compound & space group & system & method & calculated E_g (direct) [eV] \\
\hline
GeBr4 & I-42m, no. 121 & at 6 GPa & M11 & 8.230 \\
Sr8Te3SeH8 & C2/m, no. 12 & - & DD-r²SCANH & 3.063 \\